Q: What does DFT-PBEsol give for ScInAl2O6 (space group R3) (remark: doubtful: it includes the strain energy of another functional's geometry)?
A: The energy of mixing from InAlO3 and ScAlO3 in the R3c structure is 4.906 meV/atom.